Formula  Symmetry  Method  Energy of mixing ΔE_mix (reference states: WCl3Br and MoCl3Br, both in space group Immm) [meV/atom]
MoWCl6Br2  Imm2  rVV10  -4.615